According to RPBE on r2SCAN geometries, slip by 1/2[1-11] on (110) in Mo (Im-3m) (remark: not checked against measurements) has a unstable stacking fault energy (relaxed only along the normal) of 1373 mJ/m².
According to HSE06 on r2SCAN geometries, slip by 1/2[1-10] on the (111) plane in InAs (F-43m, #216) (on the shuffle plane, electron density ne = 2×10²⁰ /cm³ (free carriers)) (remark: not checked against measurements; the cell has little or no gap) has a unstable stacking fault energy (relaxed only along the normal) of 883 mJ/m².
According to HSE06 on r2SCAN geometries, slip by 1/2[1-10] on the (111) plane in Si (Fd-3m, #227) (shuffle-type slip, interplanar direction compressed by 3%, energy counted with the work against the fixed normal stress) (remark: not checked against measurements) has a unstable stacking fault energy (relaxed only along the normal) of 1841 mJ/m².
At the LDA on r2SCAN geometries level, slip by 1/3[20-2-1] on the (01-12) plane in Al2O3 (R-3c, #167) (cut between adjacent atomic planes with a spacing of 1.35 Å) (remark: not checked against measurements) shows a unstable stacking fault energy (relaxed only along the normal) of 4568 mJ/m².